Simulation summary

* Zn3SSeTe (Cm), +2.25% shear strain between [001] and [010]: DFT-PBEsol (remark: doubtful) mean clamped-ion dielectric constant 7.651, long-wavelength refractive index n∞ averaged over polarisation directions 2.766
* Ge2SeS2 (Cc): DFT-PBEsol (remark: doubtful: a reported test of magnetic order or of stability may not show what is said of it) mean clamped-ion dielectric constant 6.679
* ordered GaInTe0.5S1.5Se (P1): DFT-PBEsol (remark: doubtful) mean clamped-ion dielectric constant 7.871, long-wavelength refractive index n∞ averaged over polarisation directions 2.805
* Li2CdSiSe2Te2 (Fmm2): DFT (LDA) (remark: doubtful) mean clamped-ion dielectric constant 6.952, long-wavelength refractive index n∞ averaged over polarisation directions 2.637